Compound  Symmetry  System  Functional  Remark  Result
SrFeRuO6  P-31m  -  MGGAC  doubtful: the run may have ended in a false, metastable or unconverged electronic or spin state  density of states within about 0.4 eV of the Fermi level 0.205 states/eV per atom; spin polarisation near the Fermi level 7.49 %; largest spin moment on one atom 2.549 μB
Pt$_6$AgAuZn$_4$  I4/mmm, #139  -  r2SCAN  -  density of states within about 0.4 eV of the Fermi level 0.289 states/eV per atom
MgPt2Ni  P4/mmm  spins alternating (100) planes  r2SCAN  -  density of states within about 0.4 eV of the Fermi level 0.772 states/eV per atom; largest spin moment on one atom 0.842 μB
W$_2$VO$_6$  P4$_2$/mnm, #136  -  r2SCAN  -  density of states within about 0.4 eV of the Fermi level 0.304 states/eV per atom; spin polarisation near the Fermi level 43.30 %; shear modulus (Hill average) 127.6 GPa; Young's modulus (Hill average) 330.2 GPa; elastic constant C11 383.1 GPa; elastic constant C12 267.8 GPa
MgCu$_2$O$_3$  Pmmn, #59  +6.75% shear strain between [001] and [010]  r2SCAN  -  density of states within about 0.4 eV of the Fermi level 0.355 states/eV per atom; energy relative to the unstrained cell 5.484 meV/atom; shear stress 2.635 GPa
Zr$_3$Ni$_4$Ge$_2$Si$_2$  Immm, #71  +3% biaxial strain in the (010) plane, other dimensions held  r2SCAN  -  density of states within about 0.4 eV of the Fermi level 0.405 states/eV per atom; energy relative to the unstrained cell 31.23 meV/atom; mean in-plane stress, positive in tension 10.57 GPa
Ta$_4$SeS$_{11}$  Pm, #6  -1% biaxial strain in the (010) plane  LDA  -  density of states within about 0.4 eV of the Fermi level 0.165 states/eV per atom
Cs$_3$KO$_8$  C2, #5  -  OFR2  -  density of states within about 0.4 eV of the Fermi level 1.266 states/eV per atom